DFT results

dissociation of gaseous As(SH)2 into As(SH) and SH | PBE0-D3(BJ)//ωB97X-D3(BJ) (remark: not checked against measurements) | bond dissociation energy at 0 K 2.59 eV
the gas-phase dissociation tBuCHO → (CH3)3CCO + H, parent molecule: 2,2-dimethylpropanal | CCSD(T)//ωB97X-D3(BJ) (remark: not checked against measurements) | bond dissociation energy at 0 K 3.77 eV